DFT results

Crystal	Symmetry	Case	Functional	Remark	Result
InN	P63mc	basal 90° Shockley partial, Burgers vector 1/3⟨1-100⟩, line along ⟨11-20⟩, glide plane (0001), core structure: glide set, with the double-period reconstruction, dipole array with cores 17 Å apart	DFT-r2SCAN	not checked against measurements; the cell has little or no gap, so it may not be converged	θ_min at the In core 90 deg; max. bond angle, In dislocation core 144 deg
boron nitride	F-43m, No. 216	perfect dislocation of 60° character, dislocation with b = 1/2⟨110⟩ lying along ⟨110⟩ in the (111) slip plane, lowest-lying core structure located, periodic dipole model, 12 Å between cores	DFT-r2SCAN	not checked against measurements	θ_min at the B core 97 deg; max. bond angle, B dislocation core 139 deg; minimum Voronoi atomic volume deviation from the bulk value in the B dislocation core -8.7 %; max[(V_Voronoi − V_bulk)/V_bulk] over atoms at the B core 26.0 %
cadmium telluride	F-43m, No. 216	non-dissociated screw dislocation, Burgers vector 1/2⟨110⟩, line along ⟨110⟩, core structure: shuffle set, in the middle of a six-membered ring, dipole array with cores 23 Å apart	DFT-r2SCAN	not checked against measurements	most acute bond angle at the dislocation core 89 deg; maximum bond angle at the dislocation core 134 deg; min. ΔV_Voronoi/V_bulk at the core -2.9 %; maximum change in atomic Voronoi volume relative to bulk at the dislocation core 0.7 %
boron arsenide	F-43m, No. 216	90-degree Shockley partial, Burgers vector 1/6⟨112⟩, line along ⟨110⟩, glide plane (111), core structure: glide set, with the single-period reconstruction, dipole array with cores 16 Å apart	DFT-r2SCAN	not checked against measurements; the cell has little or no gap, so it may not be converged	θ_min at the B core 95 deg; max. bond angle, B dislocation core 133 deg
GaP	F-43m	30° Shockley partial, Burgers vector 1/6⟨112⟩, line along ⟨110⟩, glide plane (111), core structure: glide set, with its core atoms paired along the line, dipole array with cores 19 Å apart	DFT-r2SCAN	not checked against measurements	θ_min at the Ga core 88 deg; max. bond angle, Ga dislocation core 128 deg; minimum Voronoi atomic volume deviation from the bulk value in the Ga dislocation core -4.7 %; max[(V_Voronoi − V_bulk)/V_bulk] over atoms at the Ga core 8.5 %
silicon carbide	F-43m, No. 216	perfect dislocation of 60° character, Burgers vector 1/2⟨110⟩, line along ⟨110⟩, glide plane (111), core structure: Si core: glide set, with a 5/7 ring and its core atoms paired along the line; C core: glide set, with a 5/7 ring and a single period, dipole array with cores 15 Å apart	DFT-r2SCAN	not checked against measurements	θ_min at the Si core 82 deg; max. bond angle, Si dislocation core 141 deg; minimum Voronoi atomic volume deviation from the bulk value in the Si dislocation core -9.1 %; max[(V_Voronoi − V_bulk)/V_bulk] over atoms at the Si core 25.5 %
gallium antimonide	F-43m, No. 216	30-degree Shockley partial, Burgers vector 1/6⟨112⟩, line along ⟨110⟩, glide plane (111), core structure: glide set, with its core atoms paired along the line, dipole array with cores 21 Å apart	DFT-r2SCAN	not checked against measurements	θ_min at the Sb core 92 deg; max. bond angle, Sb dislocation core 123 deg; minimum Voronoi atomic volume deviation from the bulk value in the Sb dislocation core -4.3 %; max[(V_Voronoi − V_bulk)/V_bulk] over atoms at the Sb core 8.7 %
AlAs	F-43m	90° Shockley partial, Burgers vector 1/6⟨112⟩, line along ⟨110⟩, glide plane (111), core structure: glide set, with the double-period reconstruction, dipole array with cores 20 Å apart	DFT-r2SCAN	not checked against measurements	θ_min at the Al core 92 deg; max. bond angle, Al dislocation core 136 deg; minimum Voronoi atomic volume deviation from the bulk value in the Al dislocation core -5.0 %; max[(V_Voronoi − V_bulk)/V_bulk] over atoms at the Al core 8.1 %
AlP	F-43m	perfect 60° dislocation, Burgers vector 1/2⟨110⟩, line along ⟨110⟩, glide plane (111), core structure: glide set, with a 5/7 ring and a single period, dipole array with cores 19 Å apart	DFT-r2SCAN	not checked against measurements	θ_min at the Al core 93 deg; max. bond angle, Al dislocation core 141 deg; minimum Voronoi atomic volume deviation from the bulk value in the Al dislocation core -6.6 %; max[(V_Voronoi − V_bulk)/V_bulk] over atoms at the Al core 20.8 %
silicon	Fd-3m, No. 227	non-dissociated screw dislocation, Burgers vector 1/2⟨110⟩, line along ⟨110⟩, core structure: glide set, reconstructed with a double period, dipole array with cores 19 Å apart	DFT-r2SCAN	not checked against measurements	most acute bond angle at the dislocation core 92 deg; maximum bond angle at the dislocation core 126 deg; min. ΔV_Voronoi/V_bulk at the core -3.7 %; maximum change in atomic Voronoi volume relative to bulk at the dislocation core 5.0 %
aluminum nitride	P6_3mc, No. 186	threading screw dislocation (TSD), [0001] Burgers vector, [0001] line, energetically preferred core among those found, dipole supercell, dipole separation 19 Å	DFT-r2SCAN	not checked against measurements	most acute bond angle at the dislocation core 82 deg; maximum bond angle at the dislocation core 162 deg; min. ΔV_Voronoi/V_bulk at the core -10.1 %; maximum change in atomic Voronoi volume relative to bulk at the dislocation core 24.5 %
zinc oxide	P6_3mc, No. 186	30° Shockley partial dislocation on the basal plane, Burgers vector 1/3⟨1-100⟩, line along ⟨11-20⟩, glide plane (0001), core structure: glide set, unreconstructed, dipole array with cores 15 Å apart	DFT-r2SCAN	not checked against measurements	θ_min at the O core 89 deg; max. bond angle, O dislocation core 134 deg; minimum Voronoi atomic volume deviation from the bulk value in the O dislocation core -2.6 %; max[(V_Voronoi − V_bulk)/V_bulk] over atoms at the O core 10.1 %
boron phosphide	F-43m, No. 216	vacancy Frank partial, Burgers vector 1/3⟨111⟩, line along ⟨110⟩, fault plane (111), core structure: 5/7 ring, with every atom fourfold, dipole array with cores 13 Å apart	DFT-r2SCAN	not checked against measurements; the cell has little or no gap, so it may not be converged	θ_min at the B core 86 deg; max. bond angle, B dislocation core 136 deg
GaAs	F-43m	perfect 60° dislocation, Burgers vector 1/2⟨110⟩, line along ⟨110⟩, glide plane (111), core structure: glide set, with a 5/7 ring and a single period, dipole array with cores 20 Å apart	DFT-r2SCAN	not checked against measurements	θ_min at the As core 83 deg; max. bond angle, As dislocation core 137 deg; minimum Voronoi atomic volume deviation from the bulk value in the As dislocation core -7.4 %; max[(V_Voronoi − V_bulk)/V_bulk] over atoms at the As core 10.9 %
gallium nitride	P6_3mc, No. 186	1/6⟨20-23⟩ partial dislocation, Burgers vector 1/6⟨2-203⟩, line along ⟨11-20⟩, fault plane (0001), core structure: 5/7 ring, with every atom fourfold, dipole array with cores 16 Å apart	DFT-r2SCAN	not checked against measurements	θ_min at the N core 96 deg; max. bond angle, N dislocation core 132 deg; minimum Voronoi atomic volume deviation from the bulk value in the N dislocation core -11.1 %; max[(V_Voronoi − V_bulk)/V_bulk] over atoms at the N core 12.8 %
germanium	Fd-3m, No. 227	non-dissociated screw dislocation, Burgers vector 1/2⟨110⟩, line along ⟨110⟩, core structure: glide set, reconstructed with a double period, dipole array with cores 20 Å apart	DFT-r2SCAN	not checked against measurements	most acute bond angle at the dislocation core 92 deg; maximum bond angle at the dislocation core 126 deg; min. ΔV_Voronoi/V_bulk at the core -3.3 %; maximum change in atomic Voronoi volume relative to bulk at the dislocation core 5.6 %